Compound	Case	Functional	Result
[Pb(C2O4)2]²⁻(aq)	distorted pyramidal, with the ion at the apex, singlet, ligand bound by 4 carboxyl O; ligand, in any protonation state: oxalate	ωB97M-V/SMD//B3LYP-D4 with no outer waters	E(HOMO) -9.481 eV; LUMO energy (may be a diffuse state) 0.854 eV; implicit solvation energy -812.2 kJ mol⁻¹; molecular dipole moment referenced to the center of mass 23.41 D
C4H5O5(1−) (solvent: water)	singlet, protonated at alcohol O and carboxyl O; ligand, in any protonation state: L-malate	ωB97M-V/SMD//B3LYP-D4 with no outer waters	E(HOMO) -9.689 eV; LUMO energy (may be a diffuse state) 0.960 eV; implicit solvation energy -285.2 kJ mol⁻¹; molecular dipole moment referenced to the center of mass 11.01 D
dication [Fe(C2H3N3)2(H2O)4]²⁺ in water	octahedral, quintet, ligand bound by 2 ring N, protonated at ring N ×2; ligand, in any protonation state: 1,2,4-triazole	ωB97M-V/SMD//B3LYP-D4 with no outer waters	E(HOMO) -8.789 eV; LUMO energy (may be a diffuse state) 0.515 eV; implicit solvation energy -728.9 kJ mol⁻¹; molecular dipole moment referenced to the center of mass 2.53 D
aqueous [Cr(C2H5O7P2)(H2O)4]	octahedral, quartet, ligand bound by 2 phosphoryl O, protonated at alcohol O and phosphoryl O; ligand, in any protonation state: 1-hydroxyethane-1,1-diphosphonate	ωB97M-V/SMD//B3LYP-D4 with no outer waters	E(HOMO) -9.688 eV; LUMO energy (may be a diffuse state) 0.453 eV; implicit solvation energy -312.0 kJ mol⁻¹; electric dipole moment (μ) 23.74 D
[Sc(C2H4NO2)(OH)(H2O)4]⁺ dissolved in water	pentagonal bipyramidal, singlet, ligand bound by 1 amine N and 1 carboxyl O; ligand, in any protonation state: glycinate	ωB97M-V/SMD//B3LYP-D4 with no outer waters	E(HOMO) -10.177 eV; LUMO energy (may be a diffuse state) 0.424 eV; implicit solvation energy -460.6 kJ mol⁻¹; molecular dipole moment referenced to the center of mass 22.91 D
[Au(C3H3N2)2]⁻(aq)	linear, singlet, ligand bound by 2 ring N; ligand, in any protonation state: pyrazole	ωB97M-V/SMD//B3LYP-D4 with no outer waters	E(HOMO) -8.677 eV; LUMO energy (may be a diffuse state) 1.357 eV; implicit solvation energy -202.2 kJ mol⁻¹; molecular dipole moment referenced to the center of mass 3.84 D
dication [In(C3H4N2)2(OH)(H2O)3]²⁺ in water	octahedral, singlet, ligand bound by 2 ring N, protonated at ring N ×2; ligand, in any protonation state: imidazole	ωB97M-V/SMD//B3LYP-D4 with no outer waters	E(HOMO) -9.454 eV; LUMO energy (may be a diffuse state) 0.213 eV; implicit solvation energy -783.8 kJ mol⁻¹; molecular dipole moment referenced to the center of mass 6.18 D
[TeOF3(OH)]²⁻(aq)	square-pyramidal, 2S+1 = 1	ωB97M-V/SMD//B3LYP-D4 with no outer waters	E(HOMO) -9.259 eV; LUMO energy (may be a diffuse state) 0.890 eV; implicit solvation energy -889.0 kJ mol⁻¹; molecular dipole moment referenced to the center of mass 5.52 D
[Ta(C2H2O3)(OH)4]⁻(aq)	distorted octahedral, singlet, ligand bound by 1 alcohol O and 1 carboxyl O; ligand, in any protonation state: glycolate	ωB97M-V/SMD//B3LYP-D4 with no outer waters	E(HOMO) -9.874 eV; LUMO energy (may be a diffuse state) 0.845 eV; implicit solvation energy -288.2 kJ mol⁻¹; molecular dipole moment referenced to the center of mass 7.41 D
neutral complex [Mo(C2O4)(OH)2(H2O)2] in water	distorted octahedral, triplet, ligand bound by 2 carboxyl O; ligand, in any protonation state: oxalate	ωB97M-V/SMD//B3LYP-D4 with no outer waters	E(HOMO) -8.892 eV; LUMO energy (may be a diffuse state) -0.217 eV; implicit solvation energy -279.8 kJ mol⁻¹; electric dipole moment (μ) 24.96 D
dication [La(NH2OH)(OH)(H2O)6]²⁺ in water	square antiprismatic, singlet, ligand bound by 1 amine N, protonated at O on N; ligand, in any protonation state: hydroxylamine	ωB97M-V/SMD//B3LYP-D4 with no outer waters	E(HOMO) -10.019 eV; LUMO energy (may be a diffuse state) 0.284 eV; implicit solvation energy -966.3 kJ mol⁻¹; molecular dipole moment referenced to the center of mass 11.04 D
[Ce(HO2)(O2)(H2O)5]⁺ dissolved in water	roughly capped square antiprismatic, singlet, ligand bound by 3 O and 1 OH, protonated at coordinated O; ligand, in any protonation state: peroxide	ωB97M-V/SMD//B3LYP-D4 with no outer waters	E(HOMO) -8.957 eV; LUMO energy (may be a diffuse state) -0.464 eV; implicit solvation energy -459.9 kJ mol⁻¹; molecular dipole moment referenced to the center of mass 13.40 D